Simulation summary

* rhombohedral bismuth telluride: r2SCAN high-frequency dielectric constant ε<sub>∞</sub> (r2SCAN) 20.32 [experiment: electronic permittivity = 50 (along c)]
* Cu<sub>2</sub>CdGeTe<sub>2</sub>S<sub>2</sub> in C2: HSE06 calculated minimum direct energy gap 1.09 eV